Pu2O3 (P-3m1), neutral Pu vacancy, 30-atom cell | PBEsol | mean outward relaxation of the nearest neighbours around the defect 0.270 angstrom | greatest distance moved by any host atom 0.843 angstrom